According to PET-MAD-S 1.6 (machine-learned potential), theta-Al₂O₃ in C2/m (+1% equibiaxial strain in (001)) has an energy difference ΔE with respect to the unstrained lattice of 2.416 meV per atom and an average in-plane normal stress (+ tensile, − compressive) of 4.056 GPa.

At the r2SCAN level, Ag₄Cu₂Ni in I4/mmm shows a calculated energy gap of 0.00 eV.

At the PET-MAD-S 1.6 (machine-learned potential) level, LaS₂Tl in R3̄m shows an elastic modulus C44 of 20.00 GPa, a Hill-averaged Poisson ratio of 0.302, a polycrystalline longitudinal sound velocity of 3.373 km s⁻¹, a vt (polycrystal) of 1.797 km s⁻¹ and an elastic Debye temperature θD of 193.8 K.

At the LDA level, Al₃Ca in Fm3̄m (in the CaMg₃ lattice) shows a calculated energy gap of 0.00 eV.

According to PBEsol, AlCuNb in P6₃/mmc has a lowest optical-branch frequency at the BZ center (negative for an imaginary mode) of 53.81 cm^-1.

According to PBEsol, HgMg₂Se₅Zn₂ in I4̄m2 (P = 0.5 GPa) (remark: doubtful) has an εs of 11.1.

At the EAM (force field) level, MoPd₈ in I4/mmm (remark: without LO-TO splitting) shows a highest Γ-point phonon frequency of 189 cm^-1.

At the PBEsol level, Ir₄Sb₄Se₃Te in R3 (remark: without LO-TO splitting) shows a highest Γ-point phonon frequency of 231 cm^-1.

According to r2SCAN, Hf2CrN in R-3m has a net magnetization of 0.99 Bohr magnetons per atom.

At the PBEsol level, L12 Au₃Ni in Pm3̄m shows an electrical resistivity at 300 K of 4.3 μΩ cm.

According to PET-OMat-S (machine-learned potential), AgSbSn in F4̄3m has a lowest optical-branch frequency at the BZ center (negative for an imaginary mode) of 41.04 cm^-1.

According to r2SCAN, Sr3CaPt6Zn2 in R3m has a N(E) within ~0.4 eV of EF of 0.331 states/eV per atom, a maximum phonon frequency at Γ (simulation cell) of 211.8 cm^-1 and an alloy formation enthalpy from the R3̄m parent compounds Ca₂Pt₃Zn and Sr₂Pt₃Zn of 4.527 meV per atom.